Task: estimate the r²SCAN result for Y3Si5 (Fdd2).
Answer: net magnetization 0.00 μB per atom

Q: What does r2SCANh give for PbTeSe3 (P2_1/c)?
A: The net magnetization is 0.00 μB per atom.

Q: What does r²SCAN give for a (331)-oriented surface of L21 Co2VAl?
A: The E_vac − EF is 4.23 eV.

Task: estimate the r²SCAN result for a (110)-oriented surface of Ca2ZnN2 (I4/mmm).
Answer: specific surface energy 0.69 J m-2

Q: What does r2SCAN+rVV10 give for a (10-12)-oriented surface of YRh2Si (P6_3/mmc)?
A: The E_vac − EF is 3.76 eV.

Q: What does r²SCAN give for Sc2RuSi2 (C2/m)?
A: The surface energy for the energetically favored orientation and termination is 1.30 J m-2 and the electron work function for the energetically most favorable surface orientation and termination is 3.24 eV.

Task: estimate the r²SCAN result for a (210)-oriented surface of cubic SrVO3.
Answer: specific surface energy 1.21 J m-2

Task: estimate the HSE result for K3NbS4 (Pnma).
Answer: theoretical smallest valence-to-conduction band separation at the same k-point 3.31 eV

Q: What does r²SCAN give for the (110) surface of Mg7ZnGa16Si8As32 (I-42m)?
A: The specific surface energy is 0.72 J m-2.

Task: estimate the DD-RSH-CAM with spin-orbit coupling result for SrAg2SnS4 (I222).
Answer: theoretical band gap Eg 1.52 eV

Task: estimate the HSE result for BiTa2O6F (Imma).
Answer: theoretical band gap Eg 3.80 eV

Q: What does r²SCAN give for CaAl2O4 (P21/c)?
A: The mass per unit volume is 3.00 g/cc, the energy relative to competing phases is 10 meV atom⁻¹ and the cohesive energy is 6.26 eV atom⁻¹.
Experimentally, it has a density of 2.981 g/cm³ (298 K).

Q: What does HSE give for Li3TeSe3Cl (R3m)?
A: The theoretical smallest valence-to-conduction band separation at the same k-point is 2.75 eV and the theoretical Eg (with SOC) is 2.54 eV.

Q: What does PBE0 give for SrCa3Ti8F40 (Cm)?
A: The mass per unit volume is 2.67 g/cc and the energy relative to competing phases is 21 meV atom⁻¹.

Task: estimate the r2SCAN+rVV10 result for a (10-17)-oriented surface of ScHf4N5 (R-3m).
Answer: specific surface energy 2.12 J m-2

Task: estimate the HSEsol result for Cu2Ga2Se3S (C2).
Answer: formation energy -0.66 eV atom⁻¹